DFT results

With MACE-MPA-0 (machine-learned potential), we obtain for Sr4ZnCdSi4O2S12 in P-4 (+2% uniaxial strain along [100]) an E(ε) − E(0) of 1.616 meV per atom and an applied uniaxial stress (σ > 0 for tension) of 1.100 GPa.
With r2SCAN+rVV10, we obtain for molybdenum diselenide in No. 12 (at 2 GPa) a longest Se bond length in the first coordination shell of 2.627 Å and a ΔV/V of -4.953 %.
With r2SCAN meta-GGA, we obtain for Li2SnF6 in P312 a V/N of 11.1 Å³/atom.
Calculations on C2H4O2 in Pna21 with rVV10 yield an average electron effective mass of 6.81 m0.
With mBEEF, we obtain for Ba2CaRuO6 in No. 87 (remark: not the ground state; doubtful: it includes the strain energy of another functional's geometry) a formation energy per atom of -2.44 eV/atom.
With PBEsol+SOC, we obtain for V5Au7 in No. 12 (remark: doubtful) a calculated energy band gap of 0.00 eV.
With PBEsol+SOC, we obtain for L12 VRh3 a density of states within about 0.2 eV of the Fermi energy of 0.606 states/eV per atom.
Calculations on MnRu5Si4 in No. 123 with PET-OMat-S (machine-learned potential) (remark: not the ground state) yield a Hill shear modulus of 109.8 GPa, a Hill-averaged Young's modulus of 283.1 GPa, a c11 of 433.6 GPa, a c12 of 128.2 GPa, a c13 of 122.0 GPa and a c33 of 404.4 GPa.